{"compound": "amorphous gallium-zinc oxide (1:1 Ga:Zn)", "system": "O atom (bonded to 1 Ga and 2 Zn at 1.80 to 1.94 Å), quenched structure 8, no defects", "method": "r²SCAN", "remark": "such values missed their lab check; a learned potential made the glass", "oxygen-17 quadrupolar coupling C_Q [MHz]": 4.08, "quadrupolar asymmetry parameter ηQ": 0.46}